Simulation summary

[PBE] PdIrCo2Si4 (Pm), 1 + 1 superlattice: mean separation ⟨d⟩ between iridium and its 12 closest neighbors = 2.724 Å, mean separation ⟨d⟩ between palladium and its 12 closest neighbors = 2.742 Å